{"formula": "bare, unpassivated (001) surface of the C54 polymorph of TiSi₂", "case": "C atom (bonded to 3 H and In; one of 2 alike) of intact adsorbed InMe3, at a coverage of 0.64/nm²", "xc": "r2SCAN ΔSCF on r2SCAN+rVV10 geometries", "remark": "not checked against measurements; the thin slab distorts; the surface is metastable, as it has a lower form; at best metastable, as a reacted form is lower", "shift in carbon 1s binding energy from that of carbon bonded to 3 H and In in trimethylindium vapour, on adding the work function of the surface without the adsorbate [eV]": -2.13, "initial-state part of the C 1s shift (relative to C bonded to 3 H and In in gaseous InMe3, after adding the adsorbate-free surface's work function) [eV]": -0.04, "final-state (screening) part of the C 1s shift (relative to C bonded to 3 H and In in gaseous InMe3, after adding the adsorbate-free surface's work function) [eV]": -2.09}